Mo(110), with half a layer of O in threefold hollows (2×1), surface Mo atom (bonded to 2 O and 10 Mo, and to O of the adsorbate; 1.1 Å below the adsorbate-free surface's top heavy atom) beside intact adsorbed EtOH, coverage 0.89 per nm² by RPBE ΔSCF on r2SCAN+rVV10 geometries -> Mo 3d5/2 binding energy (referenced to the Fermi level, calibrated to one measured line) 228.32 eV, ΔEB(Mo 3d5/2) relative to the substrate line 0.43 eV